DFT results

r2SCAN+rVV10 predicts that Cu2NaS2 (Pnnm) has a crystallographic density Dx of 3.99 g/cm³, a decomposition energy (negative if stable) of 61 meV per atom, a cohesion energy of 3.69 eV/atom and a N(EF) of 0.42 per eV per atom.
DFT-r2SCAN gives PaSi3 (Pm-3m) a crystallographic density Dx of 7.59 g/cm³, a decomposition energy (negative if stable) of 53 meV per atom, a cohesion energy of 5.41 eV/atom and a N(EF) of 0.56 per eV per atom.
DFT-r2SCAN gives CsB3O5 (P212121) a crystallographic density Dx of 3.31 g/cm³, a decomposition energy (negative if stable) of -22 meV per atom and a cohesion energy of 6.31 eV/atom. As measured, it has a density of 3.357 g/cm³ (single crystal).
DFT-r2SCAN predicts that Lu5Ca2As5 (I4/mmm) has a crystallographic density Dx of 6.93 g/cm³, a decomposition energy (negative if stable) of 39 meV per atom, a cohesion energy of 4.73 eV/atom and a N(EF) of 0.23 per eV per atom.
DFT-r2SCAN gives Hg6LuEr2 (P-3m1) a crystallographic density Dx of 13.52 g/cm³ and a N(EF) of 0.404 per eV per atom.
r2SCAN+rVV10 predicts that RuBa2H6 (Fm-3m) has a crystallographic density Dx of 4.98 g/cm³, a decomposition energy (negative if stable) of -185 meV per atom and a cohesion energy of 3.47 eV/atom.
r2SCAN+rVV10 gives Pd3C2O2 (P-31m) a crystallographic density Dx of 5.80 g/cm³, a cohesion energy of 5.27 eV/atom and a N(EF) of 0.229 per eV per atom.
DFT-r2SCAN gives Sc3SnC (Pm-3m) a crystallographic density Dx of 4.75 g/cm³, a decomposition energy (negative if stable) of -119 meV per atom and a N(EF) of 0.51 per eV per atom.
r2SCAN+rVV10 gives Sr2BaGe2N2 (P2_1/m) a crystallographic density Dx of 4.94 g/cm³, a decomposition energy (negative if stable) of 31 meV per atom, a cohesion energy of 4.22 eV/atom and a N(EF) of 0.17 per eV per atom.
DFT-r2SCAN predicts that RhRuSi2 (P2_1) has a crystallographic density Dx of 8.31 g/cm³, a decomposition energy (negative if stable) of 60 meV per atom, a cohesion energy of 5.96 eV/atom and a N(EF) of 0.57 per eV per atom.
DFT-r2SCAN predicts that ThSrO3 (R3c) has a crystallographic density Dx of 7.04 g/cm³, a decomposition energy (negative if stable) of 83 meV per atom and a cohesion energy of 6.88 eV/atom. Experiment gives ThSrO3 (perovskite) a density of 7.068 g/cm³ (from unit-cell volume).
r2SCAN+rVV10 predicts that CuBaSi2As3 (P2_1/m) has a crystallographic density Dx of 5.03 g/cm³, a decomposition energy (negative if stable) of 5 meV per atom and a cohesion energy of 4.11 eV/atom.
DFT-r2SCAN predicts that Ti5Ga4 (P63/mcm) has a crystallographic density Dx of 5.98 g/cm³, a decomposition energy (negative if stable) of 18 meV per atom, a cohesion energy of 4.36 eV/atom and a N(EF) of 0.84 per eV per atom.
DFT-r2SCAN predicts that ScYSb2 (R-3m) has a crystallographic density Dx of 5.67 g/cm³, a decomposition energy (negative if stable) of 10 meV per atom, a cohesion energy of 4.56 eV/atom and a N(EF) of 0.13 per eV per atom.
DFT-r2SCAN gives CdSiSe2S (C222_1) a crystallographic density Dx of 4.12 g/cm³, a decomposition energy (negative if stable) of 28 meV per atom and a cohesion energy of 3.41 eV/atom.
DFT-r2SCAN predicts that MgNH (P4/nmm) has a crystallographic density Dx of 1.92 g/cm³, a decomposition energy (negative if stable) of 27 meV per atom and a cohesion energy of 3.66 eV/atom.
r2SCAN+D4 predicts that GaTeBr3Cl4 (P3) has a crystallographic density Dx of 2.87 g/cm³ and a decomposition energy (negative if stable) of 15 meV per atom.
r2SCAN+rVV10 gives ZnHCl (P2_12_12_1) a crystallographic density Dx of 3.20 g/cm³, a decomposition energy (negative if stable) of 39 meV per atom and a cohesion energy of 2.45 eV/atom.
r2SCAN+D4 predicts that RhAsTe (P2_13) has a crystallographic density Dx of 8.59 g/cm³ and a decomposition energy (negative if stable) of -42 meV per atom. As measured, RhAsTe (pyrite-type derivative) has a density of 8.66 g/cm³ (298 K, X-ray density).
DFT-PBEsol predicts that Au2ThBaSb2 (P-6m2) has a crystallographic density Dx of 10.00 g/cm³ and a N(EF) of 0.12 per eV per atom.
rev-vdW-DF2 gives Mo3Se2Br (P2_1/m) a crystallographic density Dx of 6.15 g/cm³, a decomposition energy (negative if stable) of 103 meV per atom and a N(EF) of 0.11 per eV per atom.
DFT-r2SCAN predicts that Li2CO3 (Cmc2_1) has a crystallographic density Dx of 2.18 g/cm³, a decomposition energy (negative if stable) of 26 meV per atom and a cohesion energy of 5.21 eV/atom. In experiments on Li2CO3 (monoclinic, C2/c), the density is 2.11 g/cm³ (298 K).
DFT-r2SCAN gives Tl4BO3Cl (Amm2) a crystallographic density Dx of 6.65 g/cm³, a decomposition energy (negative if stable) of 76 meV per atom and a cohesion energy of 4.02 eV/atom.
r2SCAN+rVV10 predicts that Al2TeO6 (P-31m) has a crystallographic density Dx of 5.56 g/cm³, a decomposition energy (negative if stable) of 85 meV per atom and a cohesion energy of 5.38 eV/atom.